Simulation summary

EAM (force field) gives CoPt₅ (P4/mmm) a lowest ω_opt(Γ) (< 0 if imaginary) of 55.92 cm^-1.